DFT results

ScWN3 (P21/m), interstitial Sc; r2SCAN with HSE06 band edges (remark: further charges may be stable); number of singly occupied orbitals in the +3 charge state 0.00; number of singly occupied orbitals in the +2 charge state 1; number of singly occupied orbitals in the +1 charge state 0.00
c-elemental silicon, complex of a substitutional Al atom and a Li interstitial (Al_{Si}–Li_{i}); hybrid DFT (HSE06); association energy for (Al_{Si}-Li_{i})^0 formed from Al_{Si}^-1 + Li_{i}^+1 (positive if bound) 0.55 eV
Ti5Te4 (I4/m), (110) surface, ending in Te over Ti; DFT (r2SCAN); mean in-plane tensile surface stress -0.1 N/m
orthorhombic AlPdY(0 0 1) slab, top layer Y, then Pd; DFT (r2SCAN); mean in-plane tensile surface stress 2.3 N/m